Computed values

When Co3Pt (space group I4/mmm, #139) is calculated with GGA-PBEsol, the volume is 11.7 Å³ per atom. We ran r²SCAN on CoCu5Al4 (space group C2/m, #12) and found that its density of states within about 0.4 eV of the Fermi level is 0.342 states/eV per atom, its spin polarisation near the Fermi level is -24.25 % and its largest spin moment on one atom is 1.667 μB. We ran r²SCAN+D3(BJ)-ATM on MgY2Cd4 (space group C2/m, #12) and found that its density of states within about 0.4 eV of the Fermi level is 0.603 states/eV per atom. When BaMnP2O7 (space group P-1) is calculated with PBEsol+DMFT, the largest lasting moment of a d shell in the paramagnet is 4.870 μB and the largest instantaneous moment of a d shell is 4.883 μB. We ran DD-RSH-CAM on V_N^{×} (site 1 of 5) in ordered Ga0.4Al0.6N (space group R3m, #160) (40-atom host supercell) and found that its theoretical gap between filled and empty levels is 0.000 eV. We ran PBEsol+SOC on the (010) surface of GdRu2B2 (space group Fddd) (8.9 Å film) and found that its surface energy is 2.23 J/m². When V substituting for Ta in TlTaF6 (space group Fm-3m) (1 in 4) is calculated with DSH (remark: doubtful), the theoretical widest gap near the Fermi level is 5.855 eV. When the (001) surface of Ti2CuAl (space group P21/m) (22.5 Å film) is calculated with PET-OMat-S (machine-learned potential), the surface energy is 2.09 J/m². We ran PBEsol+SOC on BaSr2CrF8 (space group P-1) (remark: doubtful) and found that its hole mass (harmonic mean over directions) is 7.501 m_e. When Ti3TaRu4 (space group P4/mmm, #123) is calculated with HSE, the theoretical band gap is 0.00 eV. We ran HSE on a (110)-oriented Ca2AuBi surface (space group Fm-3m, #225) (thickness t = 7.9 Å) (remark: doubtful) and found that its work function is 3.15 eV. When V_Co^{×} in a sheet of CoFCl (36-atom host supercell) is calculated with GGA-PBEsol, the theoretical gap between filled and empty levels is 0.057 eV. We ran DD-RSH-CAM on AlNbO4 (space group P21212) and found that its theoretical widest gap near the Fermi level is 4.760 eV and its theoretical gap between filled and empty levels is 4.760 eV. We ran HSE12s on a (010)-oriented V5Si surface (space group Cmmm, #65) (thickness t = 18.3 Å) and found that its theoretical band gap is 0.00 eV. When a (001) film of Mo2Pd3 (~10 Å slab cut parallel to {100} of the cubic parent structure, with Pt occupying the outermost Pd sites) is calculated with LDA, the density of states within about 0.2 eV of the Fermi level is 1.036 states/eV per atom. We ran r²SCAN on a (100)-oriented ordered Ga0.4Al0.6As0.6Sb0.4 surface (space group Imm2, #44) (thickness t = 8.3 Å) and found that its ionization energy is 5.00 eV. We ran r²SCAN on Hg3SSe2 (space group Cmc2_1, #36) and found that its shear modulus (Hill average) is 13.57 GPa, its Young's modulus (Hill average) is 37.44 GPa, its Poisson's ratio (Hill average) is 0.380, its longitudinal speed of sound in a polycrystal is 3.017 km/s, its transverse speed of sound in a polycrystal is 1.328 km/s and its elastic Debye temperature is 146.2 K. We ran HISS on a (10-10)-oriented CaAg2Ga surface (space group R-3m, #166) (thickness t = 6.5 Å) and found that its theoretical band gap is 0.00 eV. When La3PSe2 (space group Immm, #71) is calculated with PET-OMat-S (machine-learned potential), the formation energy is -1.91 eV per atom. When a (100)-oriented Sr2ZnPAs surface (space group Cmc2_1, #36) (thickness t = 6.3 Å) is calculated with GGA-PBEsol, the theoretical band gap is 0.27 eV. When ordered CdGeP1.5As0.5 (space group C2, #5) is calculated with GGA-PBEsol, the transverse speed of sound in a polycrystal is 2.667 km/s and the elastic Debye temperature is 312.1 K. We ran GGA-PBEsol on Ti2NbVO8 (space group Imm2, #44) and found that its bulk modulus is 224 GPa. We ran GGA-PBEsol on V_Ag^{×} (site 1 of 2) in Ag4GeSb3Te8 (space group R-3m, #166) (32 atoms per supercell, pure elements as reference) and found that its formation energy is 0.13 eV. We ran HSE on Mg3VO4 (space group Pm-3m, #221) and found that its theoretical widest gap near the Fermi level is 2.872 eV, its theoretical gap between filled and empty levels is 2.872 eV and its largest spin moment on one atom is 2.606 μB.